Computed values

Calculations on substitutional Mg at the Pt site 4.0 Å below the Si-terminated PtSi(011) surface (b < a < c setting) with rev-vdW-DF2 yield a signed vertical distance of Mg above the clean slab's top atoms of -3.57 Å, a Mg off-centering distance of 0.47 Å, a shortest Mg–Si distance of 2.55 Å, a shortest Mg–Pt distance of 2.69 Å, a Bader charge on Mg of 1.54 e and a Δr_max (host atoms) of 0.27 Å.
Calculations on one Mg-for-Si substitution 1.5 Å deep in IrSi(011) with Si termination (b < a < c setting) with rev-vdW-DF2 yield a signed vertical distance of Mg above the clean slab's top atoms of -1.70 Å, a Mg off-centering distance of 0.35 Å, a shortest Mg–Ir distance of 2.56 Å, a shortest Mg–Si distance of 2.67 Å, a Bader charge on Mg of 1.50 e and a Δr_max (host atoms) of 0.37 Å.
With rev-vdW-DF2, we obtain for the γ-TiAl(110) slab with one Mg-for-Al substitution 5.5 Å from its Al-terminated surface (Miller indices in the 4-atom cell setting) a signed vertical distance of Mg above the clean slab's top atoms of -5.52 Å, a Mg off-centering distance of 0.03 Å, a shortest Mg–Al distance of 2.83 Å, a shortest Mg–Ti distance of 2.88 Å, a Bader charge on Mg of 1.36 e and a Δr_max (host atoms) of 0.07 Å.
With rev-vdW-DF2, we obtain for one Mg-for-Si substitution 4.5 Å deep in CoSi2(111) with Si termination a signed vertical distance of Mg above the clean slab's top atoms of -4.48 Å, a Mg off-centering distance of 0.05 Å, a shortest Mg–Co distance of 2.42 Å, a shortest Mg–Si distance of 2.70 Å, a Bader charge on Mg of 1.48 e and a Δr_max (host atoms) of 0.15 Å.
Calculations on one Mg atom filling a monovacancy 2.2 Å beneath the W(110) surface with rev-vdW-DF2 yield a signed vertical distance of Mg above the clean slab's top atoms of -2.17 Å, a Mg off-centering distance of 0.00 Å, a shortest Mg–W distance of 2.78 Å, a Bader charge on Mg of 1.50 e and a Δr_max (host atoms) of 0.11 Å.
Calculations on Mg in place of one Cu atom 3.6 Å below the Cu(100) surface with rev-vdW-DF2 yield a signed vertical distance of Mg above the clean slab's top atoms of -3.50 Å, a Mg off-centering distance of 0.05 Å, a shortest Mg–Cu distance of 2.58 Å, a Bader charge on Mg of 1.50 e and a Δr_max (host atoms) of 0.11 Å.
With rev-vdW-DF2, we obtain for Mg-doped Ta(110) (one substitutional Mg in the topmost layer) a signed vertical distance of Mg above the clean slab's top atoms of 0.41 Å, a Mg off-centering distance of 0.41 Å, a shortest Mg–Ta distance of 3.01 Å, a Bader charge on Mg of 1.20 e and a Δr_max (host atoms) of 0.13 Å.
Calculations on Mg in place of one Mo atom in the top plane of the Mo(110) surface with rev-vdW-DF2 yield a signed vertical distance of Mg above the clean slab's top atoms of 0.51 Å, a Mg off-centering distance of 0.51 Å, a shortest Mg–Mo distance of 2.90 Å, a Bader charge on Mg of 1.29 e and a Δr_max (host atoms) of 0.13 Å.
Calculations on substitutional Mg at the Ta site 3.3 Å below the Si-terminated TaSi2(10-12) surface with rev-vdW-DF2 yield a signed vertical distance of Mg above the clean slab's top atoms of -3.28 Å, a Mg off-centering distance of 0.03 Å, a shortest Mg–Si distance of 2.62 Å, a shortest Mg–Ta distance of 3.19 Å, a Bader charge on Mg of 1.54 e and a Δr_max (host atoms) of 0.11 Å.
Calculations on the CoSi(100) slab with one Mg atom substituted at the Co site 3.0 Å below its Co/Si-terminated surface with rev-vdW-DF2 yield a signed vertical distance of Mg above the clean slab's top atoms of -2.85 Å, a Mg off-centering distance of 0.22 Å, a shortest Mg–Si distance of 2.49 Å, a shortest Mg–Co distance of 2.53 Å, a Bader charge on Mg of 1.51 e and a Δr_max (host atoms) of 0.40 Å.
Calculations on substitutional Mg on one Si site 2.5 Å below the Si-terminated (112) surface of tetragonal MoSi2 with rev-vdW-DF2 yield a signed vertical distance of Mg above the clean slab's top atoms of -2.47 Å, a Mg off-centering distance of 0.08 Å, a shortest Mg–Si distance of 2.53 Å, a shortest Mg–Mo distance of 2.65 Å, a Bader charge on Mg of 1.48 e and a Δr_max (host atoms) of 0.24 Å.
Calculations on one Mg atom filling a monovacancy 0.7 Å beneath the Ru(10-10) surface with rev-vdW-DF2 yield a signed vertical distance of Mg above the clean slab's top atoms of -0.27 Å, a Mg off-centering distance of 0.41 Å, a shortest Mg–Ru distance of 2.66 Å, a Bader charge on Mg of 1.43 e and a Δr_max (host atoms) of 0.12 Å.
Calculations on the IrAl(110) slab with one Mg atom substituted at the Al site 4.4 Å below its Al/Ir-terminated surface with rev-vdW-DF2 yield a signed vertical distance of Mg above the clean slab's top atoms of -4.39 Å, a Mg off-centering distance of 0.00 Å, a shortest Mg–Ir distance of 2.61 Å, a shortest Mg–Al distance of 2.98 Å, a Bader charge on Mg of 1.54 e and a Δr_max (host atoms) of 0.07 Å.